Boltzmann equation in r2SCAN run on Be1 Ga2 Ge1 N4 (space group #111), temperature: 300 finished: average κL (r2SCAN, 300 K) = 81.9 W/mK, r2SCAN BTE phonon thermal conductivity κph in the direction of poorest heat conduction at room temperature = 79.55 W/mK, ratio of κL in the most conductive direction to that in the least conductive at room temperature (Boltzmann transport, r²SCAN) = 1.09, r2SCAN BTE mode-averaged phonon linewidth normalized by frequency at room temperature = 0.29 %, relative coherence contribution to the lattice thermal conductivity at room temperature (BTE, r2SCAN) = 0.12 %
Boltzmann equation in r2SCAN run on K10Zn4Ge4S17 (space group I-4m2), temperature: 300 finished: average κL (r2SCAN, 300 K) = 0.40 W/mK, r2SCAN BTE phonon thermal conductivity κph in the direction of poorest heat conduction at room temperature = 0.39 W/mK, ratio of κL in the most conductive direction to that in the least conductive at room temperature (Boltzmann transport, r²SCAN) = 1.08, r2SCAN BTE mode-averaged phonon linewidth normalized by frequency at room temperature = 6.61 %, relative coherence contribution to the lattice thermal conductivity at room temperature (BTE, r2SCAN) = 69.33 %